First-principles data

Within r²SCAN, HfAgAu$_4$ [C2/m, no. 12] is found to have an average net Bader charge per Hf atom of 1.90 e, an average net Bader charge per Ag atom of 0.21 e and an average net Bader charge per Au atom of -0.53 e.
Within r²SCAN, YbPt$_3$Ga$_2$ [P6/mmm, no. 191] is found to have an average net Bader charge per Yb atom of 1.54 e, an average net Bader charge per Pt atom of -0.91 e and an average net Bader charge per Ga atom of 0.59 e.
YB [Cmcm, no. 63] was studied in r²SCAN+rVV10, where its λ at the reflectance dip equals 400 nm and its reflectance at the dip minimum equals 30 %.
YSc$_5$ [Cm, no. 8] was studied in r²SCAN, where its Sc–Sc nearest-neighbor distance equals 3.23 Å and its shortest Y–Sc distance equals 3.31 Å.
SrAlSi$_5$O$_2$N$_7$ [P1, no. 1] was studied in r²SCAN, where its electron effective mass equals 0.48 mₑ.
Zr3Pd12Ag [P4/mmm] was studied in r²SCAN, where its plasma frequency equals 3.59 eV, its v$_F$,rms equals 5.55 ×10⁵ m/s, its product of resistivity and mean free path equals 23.1 ×10⁻¹⁶ Ω m², its smallest principal plasma frequency equals 2.52 eV, its maximum plasma energy ħω_p equals 4.02 eV and its figure of merit ρλ along the optimal transport axis equals 18.8 ×10⁻¹⁶ Ω m².
Ca$_2$Ni$_{16}$Zn [R3m, no. 160] was studied in r²SCAN, where its electric field gradient V$_{zz}$ at Zn equals 2.05 ×10²¹ V/m², its asymmetry parameter of the electric field gradient at Zn equals 0.00, its Zn NQCC (absolute value) equals 6.04 MHz and its highest NQR transition frequency for Zn equals 1.81 MHz.
Within r²SCAN, Y2ScPtGa3Ge2 [Amm2] is found to have a 4d orbital population per Y atom (occupied states) of 2.2, a normalized first moment of the occupied Y 4d projected density of states about E$_F$ of -3.00 eV, a 3d orbital population per Sc atom (occupied states) of 1.8, a normalized first moment of the occupied Sc 3d projected density of states about E$_F$ of -2.36 eV, a 5d orbital population per Pt atom (occupied states) of 8.9 and a normalized first moment of the occupied Pt 5d projected density of states about E$_F$ of -4.34 eV.